Computed values

At the HISS level, F on O's site in amorphous In-Ga-Zn oxide (In:Ga:Zn = 2:1:1) (mean over sites) (remark: a learned potential made the glass; not checked against measurements; a lower hop is often missed; one hop doesn't show how mobile it is) shows a lowest single-jump migration energy of F (charge +1) of 2.04 eV.
At the HSE06 (relaxed in HSE06) level, O interstitial in 2:1:2 (In:Ga:Zn) amorphous In-Ga-Zn oxide (mean over sites) (remark: a learned potential made the glass; not checked against measurements; it may sooner change its charge at some sites; a lower hop is often missed) shows a lowest single-hop barrier (charge -2, the spare oxide ion moves on) of 0.59 eV.
At the DD-PBE0 level, Cl_i in amorphous In2O3 (mean over sites) (remark: a learned potential made the glass; not checked against measurements; a lower hop is often missed; one hop doesn't show how mobile it is) shows a lowest single-jump migration energy of Cl (charge -1) of 1.76 eV.
According to DD-PBE0, interstitial O in amorphous In-Ga-Zn oxide (In:Ga:Zn = 3:2:1) (mean over sites) (remark: a learned potential made the glass; not checked against measurements; it may sooner change its charge at most sites; a lower hop is often missed) has a lowest single-hop barrier (charge 0, the O-O bond passes to another pair of O) of 1.50 eV.
At the DD-PBE0 level, a-InGaZnO (In:Ga:Zn = 3:1:1) with one O atom replaced by Cl (mean over sites) (remark: a learned potential made the glass; not checked against measurements; a lower hop is often missed; one hop doesn't show how mobile it is) shows a lowest single-jump migration energy of Cl (charge +1) of 1.76 eV.
At the DFT (r2SCAN) level, a-In-Ge-O (In:Ge = 5:1) containing an H_i defect (mean over sites) (remark: a learned potential made the glass; not checked against measurements; only 5 of 18 sites gave a value; in r2SCAN it would probably ionise first at some sites) shows a lowest saddle-point energy relative to the metal-bound H state for a single hop to a hydroxyl, q = -1 of 0.58 eV.
At the hybrid DFT (HSE06) level, F-doped amorphous In-Zn-O (one F_O, In:Zn = 1:3) (mean over sites) (remark: a learned potential made the glass; not checked against measurements; a lower hop is often missed; one hop doesn't show how mobile it is) shows a lowest single-jump migration energy of F (charge +1) of 1.62 eV.
According to hybrid DFT (HSE06), V_O defect in amorphous In-Ga-Zn oxide, In/Ga/Zn = 4/1/1 (mean over 4 sites with 4 In around the O site) (remark: a learned potential made the glass; not checked against measurements) has a lowest single-hop migration barrier of the vacancy in charge state +2 of 0.50 eV.